At the r2SCAN+rVV10 level, C16H10N2O3 [P-1] shows a hole mass along an axis tilted 18° from [1−10] of 2.0 mₑ and a hole mass along an axis tilted 24° from [110] of 5.9 mₑ.
At the r2SCAN+rVV10 level, C12H9Cl4NO [P-1] shows an a-axis hole mass m_h,a of 14 mₑ.
According to r2SCAN, O8Pt3Zn2 [C2/m] has a hole effective mass at 5° from the c axis of 1.0 mₑ, a hole effective mass along b of 2.5 mₑ and a m_h at 5° to the (100) plane normal of 2.8 mₑ.
At the r2SCAN+U level, InMn2O6Pa [R3] shows a hole effective mass in the ab plane of 4.5 mₑ and a hole effective mass along the c axis of 6.3 mₑ.
At the r2SCAN level, AlCs2F4H [P4/mmm] shows a hole effective mass along the c axis of 2.0 mₑ.
According to r2SCAN+U, GdV(PO4)2 [C2] has a hole effective mass perpendicular to the bc plane of 10 mₑ and a hole effective mass along b of 22 mₑ.
According to r2SCAN, wadeite-type HfO9Rb2Si3 has a hole effective mass in the ab plane of 7.9 mₑ and a hole effective mass along the c axis of 3.8 mₑ.
According to r2SCAN, AlCuSe3Sr [P21/m] has a hole effective mass along b of 0.32 mₑ, a m_h at 12° to the (100) plane normal of 4.3 mₑ and a hole effective mass at 12° from the c axis of 16 mₑ.
According to r2SCAN+U+rVV10, Al2Br8V [C2/c] has a hole effective mass along b of 16 mₑ.
At the r2SCAN+U level, CsF6IrNi [Imma] shows a hole effective mass along b of 2.1 mₑ.
At the r2SCAN level, KCu2(SO4)2(OH)·H2O [Cm] shows a hole effective mass along b of 5.2 mₑ and a hole mass 7° off the a-axis of 6.1 mₑ.
At the r2SCAN level, LiSb3O4I2 [Amm2] shows a hole effective mass along b of 0.47 mₑ and an a-axis hole mass m_h,a of 0.68 mₑ.
At the r2SCAN+rVV10 level, CHCuN7 [P212121] shows a hole effective mass along the c axis of 4.1 mₑ, a hole effective mass along b of 4.3 mₑ and an a-axis hole mass m_h,a of 14 mₑ.
According to r2SCAN, CsF5K2Mg [Immm] has a hole effective mass along b of 5.8 mₑ and an a-axis hole mass m_h,a of 8.1 mₑ.
According to r2SCAN+rVV10, Na2PuGeSe4 [P2/m] has an a-axis hole mass m_h,a of 0.51 mₑ, a hole effective mass along b of 1.0 mₑ and a hole effective mass m_h* normal to the (001) plane of 2.5 mₑ.
At the r2SCAN level, SrUO2(SeO3)2 [P-1] shows a hole mass along an axis tilted 5° from [11−1] of 3.2 mₑ, a hole mass along an axis tilted 10° from [1−10] of 8.1 mₑ and a hole mass along an axis tilted 22° from [111] of 12 mₑ.